Computed values

r²SCAN predicts that the (100) face of NiBaS2 (space group #129) (d_slab = 10.8 Å) has a mean density of states in a window of roughly ±0.2 eV centred on E_F of 0.516 states/eV per atom.